First-principles data

crystal  space group  case  functional  remark  result
WRu3  P63/mmc  (10-10) surface  r2SCAN  -  work function 4.76 eV
Mg₉Zn₂O₁₀(OH)F  P2/m  (001) face  HSE06, as a correction to r2SCAN+rVV10  -  HSE06-calculated ionization energy (IE) 6.13 eV; electron affinity χ calculated with HSE06 0.76 eV
Cu₂WO₄  I4₁/amd  -  r2SCAN+U  -  net magnetic moment μ 0.00 Bohr magnetons per atom
Li6Zn9N8  Imm2  -  r2SCAN  -  volume 10.1 Å3/atom
HgGeF₆  R3̄  -  r2SCAN+rVV10  -  density 6.25 g cm⁻³; energy relative to competing phases -81 meV/atom; E_coh 3.58 eV/atom
ErGeSe₃  R3̄  -  HSE06+D3  4f moments left out  net magnetic moment μ 0.00 Bohr magnetons per atom
Mn₂Ti₃SnO₁₂  C2/m  -  r2SCAN+U  -  net magnetic moment μ 0.00 Bohr magnetons per atom
BaIn₄O₇  Cmcm  (111) face  r2SCAN  -  E_surf 0.88 J/m2
Lu₄Si₆P₃N₁₇  Cm  -  r2SCAN  -  density 5.48 g cm⁻³; energy relative to competing phases 86 meV/atom; E_coh 5.87 eV/atom
Li₁₀BaLa₄Al₄SiO₂₀  I4̄2m  -  HSE06  -  ΔE_f -2.82 eV/atom
Li4CaO  P3m1  (0001) surface  r2SCAN  -  E_surf 0.25 J/m2
MgBe10C4N2  R-3m  -  HSE06  -  calculated VBM–CBM gap 2.15 eV
LaFe₂P₂  I4/mmm  -  r2SCAN  -  net magnetic moment μ 0.00 Bohr magnetons per atom
V₂CS₂  Cmmm  without spin polarization  r2SCAN  -  ΔE_f -0.51 eV/atom
Ac4Be3O9  P21  -  r2SCAN  -  ΔE_f -3.33 eV/atom
Y₆Al₂N  Fm3̄m  -  r2SCAN  -  net magnetic moment μ 0.00 Bohr magnetons per atom
Bi₂In₁₃Se₂₁  R3̄  -  r2SCAN+rVV10  -  volume 26.4 Å3/atom
CaAgGe  Pnma  (101) face  r2SCAN  on (101), N next to Ca, H to Ca and Ge  r2SCAN E_act for surface dissociation of NH₃ (gas-phase initial state) 0.29 eV; E_a(NH₃* dissociation, r2SCAN) 1.13 eV; r2SCAN transition-state energy for NH₃ dissociation 0.29 eV
Zn₂Be₈PoTe₉  Pm  -  HSE06 with spin-orbit coupling  -  calculated VBM–CBM gap 1.38 eV
SrCe₂O₄  R3̄m  -  r2SCAN  -  largest atomic magnetic moment 0.89 μB; μ_0M 0.00 T; min(E_non-FM) − E_FM -3 meV per magnetic atom
V₃CP  Cmcm  -  r2SCAN  -  density 5.81 g cm⁻³; energy relative to competing phases 4 meV/atom; E_coh 5.78 eV/atom; density of states at the Fermi level 0.69 per eV per atom
AgHf₃S₆  P3̄1m  -  r2SCAN+rVV10  -  bulk modulus 56 GPa
Cs₁₉InAs₄S₁₆F₈  Amm2  -  r2SCAN  -  net magnetic moment μ 0.00 Bohr magnetons per atom
CsNO₂ (cesium nitrite)  P3₁21  -  r2SCAN  -  calculated VBM–CBM gap 2.51 eV
RaNi₄O₈  R3̄m  -  r2SCAN+U  -  volume 14.1 Å3/atom
W₂Pd  C2/m  -  r2SCAN  -  bulk modulus 261 GPa
Zr₁₇N₁₈  R3̄m  -  r2SCAN  -  density 7.02 g cm⁻³; energy relative to competing phases 62 meV/atom; E_coh 7.09 eV/atom; density of states at the Fermi level 0.21 per eV per atom
Y₂FeSbO₇  Imma  -  r2SCAN+U  -  largest atomic magnetic moment 4.02 μB; μ_0M 0.00 T; min(E_non-FM) − E_FM -59 meV per magnetic atom
MnPdTeO₆  P312  (0001) face, on: cation  r2SCAN+U  -  H₂O adsorption energy at a metal or metalloid cation site -1.22 eV; NH₃ adsorption energy at a metal or metalloid cation site -1.57 eV; adsorption energy difference (H₂O minus NH₃) at a metal or metalloid cation site 0.35 eV
Pt₃Ga₂Si₄  P4/mbm  (001) face  RPA, on RPBE's structures  -  ΔE_H* (RPA) 0.10 eV; RPA adsorption energy of CO -0.73 eV; E_ads(H) − E_ads(CO) (RPA) 0.83 eV
Nb₈O₇N₉  P1  -  r2SCAN  -  volume 10.8 Å3/atom
Ta₂Ga₃As  Amm2  -  r2SCAN  -  volume 16.2 Å3/atom